Computed values

PBEsol on HSE06 geometries predicts that N<sub>Al</sub> in wurtzite aluminum nitride (charge -2, spin 1, about Cs symmetry, nucleus: Al with 4 N at 1.81 to 1.96 Å, 2.41 Å from the atom with the most spin) has an e²qQ/h of ²⁷Al of -10.1 MHz and a net spin within the atom's Voronoi cell of 0.018 electrons.
HSE06 hybrid DFT predicts that the C<sub>Al</sub>–v<sub>Al</sub> center in α-aluminum oxide (space group #167) (charge +1, spin 3/2, about C1 symmetry, nucleus: Al with 6 O at 1.83 to 1.98 Å, 1.87 Å from the atom with the most spin) (remark: a state with opposed spins is lower; the ground state is unsure) has an e²qQ/h of ²⁷Al of -2.80 MHz, a nuclear quadrupole coupling asymmetry η of 0.39, a net spin within the atom's Voronoi cell of -0.008 electrons, a s-projected spin magnetization within the atom's PAW sphere of -0.003 electrons, a p-projected spin magnetization within the atom's PAW sphere of -0.005 electrons and a d-projected spin magnetization within the atom's PAW sphere of -0.001 electrons.